Computed values

Formula  Space group  Case  Method  Remark  Result
Nb5B6  Cmmm  -  r²SCAN  -  elongation of the equilibrium crystal shape 1.02; particle flatness (Wulff model) 1.047; area-averaged γ of the equilibrium crystal shape (ECS) 3.09 J/m²; 5 nm particle formation energy -0.578 eV atom⁻¹; sphericity of the Wulff shape 0.95
Zr3N  Cmcm  -  r²SCAN  -  crystallographic density D_x 6.36 g/cm3; signed distance to the hull of all other phases (positive above) 125 meV atom⁻¹; cohesive energy per atom 6.38 eV atom⁻¹; total density of states (TDOS) at E_F 0.87 per eV per atom
TaPb2TlO6  C2/m  -  HSE06  -  E_form -1.57 eV atom⁻¹
MgNbN2  P63/mmc  -  r²SCAN  -  average volume per atom 10.6 A^3/atom
Ta2LaO6  C2/m  -  r²SCAN  -  average volume per atom 14.2 A^3/atom
Pb3Th5Ge  P63/mcm  -  r²SCAN  -  modulus of rigidity (G) 46 GPa; Young's modulus 115 GPa
SnGe2Si  I-42d  -  HSE06  -  net spin moment 0.00 μB per atom
ZrNb2Te6  C2/m  -  rev-vdW-DF2  -  E_form -0.56 eV atom⁻¹
hexagonal Pd2Ge  -  (0001) slab, sites: 2  RPA, on RPBE's structures  -  CO adsorption energy E_ads calculated within the random-phase approximation (RPA) -0.81 eV
CdHg2Te3  Cc  -  r²SCAN  -  minimum site-exchange energy of two unlike atoms -0.01 eV
MgCs2Te2  Ibam  -  DD-RSH-CAM with spin-orbit coupling  -  theoretical smallest vertical gap relative to the band gap E_g, both from DD-RSH-CAM 0.11 eV
InPt  C2/m  -  revTPSS  -  net spin moment 0.00 μB per atom
ZnAsS3  C2/m  -  r2SCAN+rVV10  -  E_form -0.32 eV atom⁻¹
Sn2Ag2Sr  I4/mmm  -  r2SCAN+rVV10  -  E_form -0.39 eV atom⁻¹
Ge32TeSe31  Pm-3m  -  r²SCAN  -  E_form -0.13 eV atom⁻¹
SnFeNaO4  Pmc21  -  HSE06  -  theoretical min. direct gap 3.66 eV; crystallographic density D_x 5.52 g/cm3; signed distance to the hull of all other phases (positive above) 29 meV atom⁻¹
NiHoGe  Pnma  (101) slab  RPBE  -  RPBE E_ad(OH) -1.58 eV; E_ads(Cl) from RPBE -2.30 eV; ΔE_Cl* − ΔE_OH* from RPBE -0.719 eV
Bi8PdSr4  Pmm2  (113) slab  r²SCAN  on the Pd side of (113), with the saddle 0.36 eV below the gas  r2SCAN H2S(g) dissociative chemisorption barrier 0.00 eV
Ag2Zn2TeO6  C2/m  -  r²SCAN  -  crystallographic density D_x 6.18 g/cm3; signed distance to the hull of all other phases (positive above) 30 meV atom⁻¹; cohesive energy per atom 3.60 eV atom⁻¹
cubic double perovskite MoCaBa2O6  -  -  r²SCAN  -  crystallographic density D_x 5.70 g/cm3; signed distance to the hull of all other phases (positive above) -46 meV atom⁻¹; cohesive energy per atom 5.83 eV atom⁻¹
Zn2VN3  Cmc21  -  r²SCAN  -  E_form -0.59 eV atom⁻¹
Sn3Sr  R-3m  -  r²SCAN  -  average volume per atom 29.7 A^3/atom
Sn2Na2Se3  I213  -  HSE06  -  theoretical VBM–CBM gap 1.40 eV
AuMg3  P-3c1  -  r²SCAN  -  modulus of rigidity (G) 35 GPa; Young's modulus 88 GPa